Calculated properties

formula & space group & system & method & computed E$_{g}$ (direct) [eV] \\
\hline
monoclinic HSbS$_{2}$ & C2/m & +2.4% biaxial strain in (010), no Poisson relaxation & DD-PBE0+SOC & 2.281 \\